PBEsol gives tetragonal Cs$_{2}$PoI$_{6}$ (space group #87) (remark: without LO-TO splitting) a highest optical phonon frequency at Γ of 140 cm-1.
HSE06 gives Ti2NiAu (space group P4mm) (-2.4% biaxial strain in the (100) plane) a calculated E$_{g}$ of 0.00 eV.
PBEsol gives trigonal HfMo$_{3}$C$_{2}$N$_{2}$ (space group #164) (remark: without LO-TO splitting) a highest optical phonon frequency at Γ of 728 cm-1.
r2SCAN+D3(BJ)-ATM predicts that monoclinic K$_{2}$ThSnSeS$_{3}$ (space group #6) has an average ε$_{∞}$ of 5.560 and a long-wavelength index of refraction (isotropic average) of 2.358.